Within SCAN, barium molybdate(VI) (I4_1/a, No. 88) (P = 16 GPa) (remark: doubtful) is found to have a hole effective mass (harmonic mean over directions) of 2.704 mₑ.
C6H12O6Re2S2 (P-1, No. 2) (P = 4 GPa) was studied in r²SCAN+rVV10 (remark: doubtful), where its hole effective mass (harmonic mean over directions) equals 3.240 mₑ.
C10H12N2 (P21/c) (at 0.5 GPa) was studied in r²SCAN+rVV10, where its hole effective mass (harmonic mean over directions) equals 1.794 mₑ.
Ge6SnSi3C6 (Pm, No. 6) ((001) biaxial strain, ε = -1%) was studied in PBEsol (remark: doubtful: the gap is so narrow that the bands may be inverted), where its hole effective mass (harmonic mean over directions) equals 0.478 mₑ.